- TiAl [P4/mmm], F migration by the interstitial mechanism, in the fastest direction, along [001]: r2SCAN + harmonic transition-state theory (remark: not checked against measurements; run without spin, though r2SCAN would give the crystal moments) log10 of the diffusivity in m²/s (100 °C) -15.3, log10 of the diffusivity in m²/s (400 °C) -11.1, log10 of the diffusivity in m²/s (800 °C) -9.2, activation energy of diffusion (Arrhenius slope at 400 °C) 0.69 eV, log10 of the diffusion prefactor D0 in m²/s (400 °C) -6.0
- reaction Pt(CH3)3Cp(g) + SiH3N(CH3)2(g) → PtSi(s) + CpH(g) + CH3NCH2(g) + 3/2 C2H4(g) + 3 H2(g): rev-vdW-DF2 (remark: this method missed its lab check, putting depositions too far uphill) electronic reaction energy 0.17 eV, reaction free energy with each gas at 1 bar (200 °C) -3.00 eV, reaction free energy with each gas at 1 bar (300 °C) -3.56 eV, reaction free energy with each gas at 1 bar (400 °C) -4.11 eV
- H2O adsorbed on fluorinated hexagonal La2O3(0001), with 15.0 F per nm², intact molecule, surface coverage 0.83 nm^-2: rev-vdW-DF2//r2SCAN+rVV10 (remark: not checked against measurements; one of several forms of this termination; the surface is metastable, as it has a lower form; a bond of the surface opens) adsorption energy (negative if bound) -0.70 eV
- orthorhombic Hf0.5Zr0.5O2(100) on amorphous SiO2, Zr atom (bonded to 6 O at 2.03 to 2.29 Å and 1 H at 2.15 Å; bonded to the added H; 1.1 Å into the orthorhombic Hf0.5Zr0.5O2 from the interface) at interstitial H (charge -1; 0.4 Å into the amorphous SiO2 from the interface) in a stack: r2SCAN ΔSCF on HSE06 geometries (remark: atoms' shifts narrowly missed their lab check; one small model of the interface; the alloy is an ordered stand-in) core-level Zr 3d binding-energy shift (relative to the same atom without the defect) -0.40 eV
- aqueous conversion of [Cu(C2H3N3)(H2O)2]⁺ (distorted T-shaped, singlet, ligand bound by 1 ring N, protonated at ring N) to [Cu(C2H3N3)(H2O)]⁺ (linear, singlet, ligand bound by 1 ring N, protonated at ring N), balanced by liquid water; ligand, in any protonation state: 1,2,4-triazole: r2SCAN-D4/SMD//B3LYP-D4 with no outer waters (remark: not checked against measurements) standard Gibbs energy change at 25 °C 2.4 kJ/mol
- reaction Mo(PF3)* → Mo* + PF3* on Si-terminated Mo3Si(110): rev-vdW-DF2 (remark: this method missed its lab check; no saddle was found on the path) energy of the proposed path's top above the adsorbed reactant 1.15 eV
- NH3(a) → NH2(a) + H(a) on the Mo(110) surface with a preadsorbed bromine density of 3.6 atoms/nm², 1.12 nm² of surface per periodic cell: RPBE//rev-vdW-DF2 (remark: not checked against measurements) reaction energy (each species adsorbed separately) -0.63 eV
- amorphous SiO2 with 4.1 F per nm², etch step (*O)SiF3 + CF4(g) → *OCF3 + SiF4(g) (CF4 breaking the last Si-O back bond; once the site has reacted with 1 HF), at the Si that starts bonded to F at 1.56, F at 1.57, F at 1.57 and O at 1.61 Å, whose 1.61 Å bond breaks, 1.45 nm² cell: r2SCAN+rVV10 (remark: one patch of a glass that a learned potential made; one site of one small amorphous model; the surface is metastable, as it has a lower form) Si-F distance at the transition state (a bond that the reaction forms) 1.70 Å, O-C distance at the transition state (a bond that the reaction forms) 2.45 Å, F-C distance at the transition state (a bond that the reaction breaks) 2.41 Å, Si-O distance at the transition state (a bond that the reaction breaks) 1.71 Å
- ytterbium-doped GaN, rocksalt phase, doping level 33.3% of cation sites, stress-free, Ga32Yb16N48 SQS supercell, one configuration: r2SCAN+rVV10 (remark: this method missed its lab check) energy relative to the wurtzite phase 398.2 meV per formula unit
- the aqueous cleavage of the Ti-N bond of Ti(OH)3-NHTi(OH)3 (a cluster model of the oxidised surface of a nitride of Ti) by OH⁻, 3 further explicit waters, etchant at 1 mol/L, hydrolysis: ωB97M-V/SMD//B3LYP-D4 (remark: this method missed its lab check; includes the metal's uptake of water; the metal may hold too few waters; forms with a further bridge, which can be much lower, were left out) Gibbs energy of the reactant complex relative to the separated reactants (25 °C) -63.4 kJ/mol, Gibbs energy of the transition state relative to the separated reactants (Ti-N breaks and H transfer, 25 °C) -48.7 kJ/mol, Gibbs energy of the product complex relative to the separated reactants (25 °C) -104.5 kJ/mol
- gas-phase dissociation LaCp3⁺ → LaCp2 + Cp⁺: ωB97M-V//ωB97X-D3(BJ) (remark: not checked against measurements) dissociation energy at 0 K 5.22 eV
- electron-induced loss of a singly charged bromine cation from gas-phase SiFBrI leaving neutral SiFI and 2 free electrons: ωB97M-V//ωB97X-D3(BJ) (remark: not checked against measurements) thermochemical threshold energy at 0 K 13.67 eV
- scandium substituted on the hafnium site at the 180° domain wall on (010) in ferroelectric Pca2_1 HfO2, tetragonal order reversed and polar layers in registry across the DW (local Pbca structure), defect charge -1, site (0, 0, 0) of the nonpolar reference cell, 1 defect/53 Å² of DW: LDA on r2SCAN+rVV10 geometries (remark: not checked against measurements; uncorrected for its images' field, which can attract the wall) binding energy to the wall (positive if they attract) 0.016 eV, size of its energy difference between the two domains 0.000 eV
- gas-phase dissociation TaMe4⁺ → TaMe3⁺ + CH3: ωB97M-V//ωB97X-D3(BJ) (remark: not checked against measurements) dissociation energy at 0 K 3.57 eV
- disordered RuO2 on Ru(0001) with an OH density of 3.8 nm⁻² (ruthenium native-oxide model), reaction OH* + H2 → H* + H2O, 1.57 nm² surface unit cell, gas-phase pressure of 10 Pa: transition-state theory on rev-vdW-DF2//r2SCAN+rVV10 (remark: r2SCAN+rVV10 missed its lab check on barriers; its electronic state is in doubt; one patch of a glass that a learned potential made) log10 of the net rate per site in s⁻¹, ignoring competing reactions (150 °C) -3.4, log10 of the net rate per site in s⁻¹, ignoring competing reactions (250 °C) -2.3, log10 of the net rate per site in s⁻¹, ignoring competing reactions (350 °C) -1.6, log10 of the net rate per site in s⁻¹, ignoring competing reactions (450 °C) -1.1
- substitutional Sn on the Hf site in freestanding 1T-HfS2 monolayer: r2SCAN+rVV10 (remark: a lower bound, as the guest's own compounds aren't counted; not checked against measurements) formation energy when neutral (Hf-rich, with Sn from α-Sn) 4.33 eV, formation energy when neutral (S-rich, with Sn from α-Sn) -0.88 eV
- inward diffusion of O at the Ru(0001) surface, the most weakly bound atom of an adsorbed layer of 5.2 O atoms/nm² (3 per cell), with the others left on the surface, from its most stable site up to 2.15 Å deep to that 2.15 to 4.3 Å deep: BEEF-vdW on rescaled rev-vdW-DF2 geometries (remark: not checked against measurements) overall barrier (without zero-point energy) 2.02 eV
- amorphous In-Ga-Zn oxide (In:Ga:Zn = 5:1:6), O atom (bonded to 1 In and 3 Zn; 2.97 Å from the defect) at an O vacancy (charge 0; the missing O was bonded to 1 In, 1 Ga and 2 Zn; nearest metals Ga at 1.5 Å, In at 2.0 Å, Zn at 2.1 Å, Zn at 2.8 Å and Zn at 2.9 Å): HSE06 on r2SCAN geometries (remark: such values missed their lab check; a learned potential made the glass) quadrupole coupling C_Q of ¹⁷O 3.57 MHz
- wz-GaN with a cation-site B concentration of 16.7%, 0 GPa, Ga40B8N48 quasirandom supercell, single configuration, one polar domain: DFT-PBEsol (remark: the same calculation in r2SCAN+rVV10 missed its lab check; functionals disagree widely) piezoelectric constant d33 -0.6 pm/V, piezoelectric constant d33,f of a clamped film (along c) -0.95 pm/V
- reaction Al(CH3)3Cl* + Cu* → Al(CH3)2Cl* + Cu(CH3)* on Cu(111): r2SCAN+rVV10//rev-vdW-DF2 (remark: this method puts whole depositions too far uphill) reaction energy (each species adsorbed separately) -0.55 eV
- the reaction Ru(PF3)2* → Ru(PF3)* + PF3* on Al-terminated RuAl(100): optB88-vdW//rev-vdW-DF2 (remark: this method puts whole depositions too far uphill; an adsorbate has partly split) reaction energy (each species adsorbed separately) 0.32 eV
- zinc-blende InP [F-43m], Si on In's site, in its lowest form at each charge: DFT (r2SCAN) isotropic principal value of the elastic dipole (positive if it expands the crystal) (charge +1, Fermi level at the valence band top) -6.6 eV
- molybdenum phosphide (MoP) [No. 187], freestanding 1.12 nm thick membrane with (10-10) surface orientation, made, thickness: 8 atomic layers, termination: asymmetric (P on top), adsorbate: N (ordered, top side only), coverage: 9.7 atoms/nm²: DFT (r2SCAN) (remark: the adsorbed layer is unstable against desorbing as molecules) density of states at the Fermi level (per atom of the conductor) 0.453 states/(eV atom)
- Se-doped GaAs (F-43m, 6.9×10²⁰ cm⁻³, 3.12% of As sites substituted), non-SOC calculation, ordered array of neutral impurities, host at its undoped r2SCAN lattice constants: HSE06 on r2SCAN geometries (remark: not checked against measurements; the sampled k-points may miss some valleys) Fermi level above the conduction band edge (undoped host with as many electrons in jellium) 0.732 eV